First-principles data

LAK on r²SCAN geometries run on amorphous 3:1:1 indium-gallium-zinc oxide, Zn atom (bonded to 4 O; 3.83 Å from the defect) at interstitial H (charge -1; as H on metal; nearest metals In at 1.9 Å, In at 1.9 Å, Ga at 3.2 Å, Ga at 3.3 Å and Ga at 3.3 Å) (remark: such values missed their lab check; a learned potential made the glass; usually not the lowest form at this charge) finished: quadrupole coupling C_Q of ⁶⁷Zn = 14.4 MHz
DFT-r2SCAN run on amorphous gallium-zinc oxide (1:5 Ga:Zn), Zn atom (neighbours O at 1.79, 1.82 and 2.11 Å; nearest metal Zn at 3.02 Å; 2.32 Å from the defect) at an O vacancy (charge +2; the missing O was bonded to 5 Zn; nearest metals Zn at 2.3 Å, Zn at 2.3 Å, Zn at 2.4 Å, Zn at 2.6 Å and Zn at 2.7 Å) (remark: such values missed their lab check; a learned potential made the glass; includes a lasting rearrangement of the glass) finished: quadrupole coupling C_Q of ⁶⁷Zn = -53.6 MHz, field-gradient asymmetry η = 0.81